{"compound": "La4P4SeS3", "space_group": "Pmn21, orthorhombic", "method": "DFT (r2SCAN)", "energy of mixing from LaPS and LaPSe in the Pnma structure [meV/atom]": 3.767}